DFT results

Calculations on a thin film exposing the (100) face of RuNi (~8 Å slab cut parallel to {111} of the cubic parent structure, with Cu occupying the outermost Ni sites) with GGA-PBE yield a work function of 4.91 eV.
With GGA-PBEsol, we obtain for a (001)-oriented Nb₅Te₄ surface (I4/m) (5.4 Å thin film) a work function of 4.14 eV.
With PBE+D3(BJ), we obtain for an ultrathin sheet of In₃Te₄ (R3̄m) (2-layer slab) a work function of 4.95 eV.
With MS2, we obtain for a (0001)-oriented hexagonal close-packed aluminum surface (7.0 Å thin film) a work function of 3.89 eV. Measurements on Al (phase not stated) find a work function of 4.25 eV (vacuum work function).